First-principles data

LaInAl3 (I4mm); PET-MAD-S 1.6 (machine-learned potential); frequency of the lowest Γ-point optical mode (negative values denote imaginary frequencies) 64.48 cm⁻¹
Co4Ga3Ge (P4/mmm), uniaxial ε_[110] = +1%, ε⊥ = 0; PBEsol; frequency of the lowest Γ-point optical mode (negative values denote imaginary frequencies) 70.99 cm⁻¹